{"compound": "rutile (titanium dioxide)", "system": "Tc-for-Ti substitution (Tc_Ti), charge 0, spin 3/2, about D2h symmetry, nucleus: Tc with 6 O at 1.99 to 2.00 Å, part of the defect and with the most spin", "method": "HSE", "remark": "not checked against measurements", "quadrupole coupling eQVzz/h of ⁹⁹Tc [MHz]": -7.31, "field-gradient asymmetry η": 0.78}